{"formula": "third transition state for Si–N bond breaking in aqueous silicon nitride etching by H2O with the aid of H3PO4 (cluster model Si(NH2)3-NHSiH3)", "case": "3 further explicit waters, etchant at 1 mol/L, associative path; at this point: H transfer", "xc": "ωB97M-V/SMD//B3LYP-D4", "Wiberg bond index (WBI) for the Si-N bond to the departing group": 0.61, "IAO-derived charge of the silicon center [e]": 1.74, "IAO partial charge of the leaving nitrogen atom [e]": -1.08}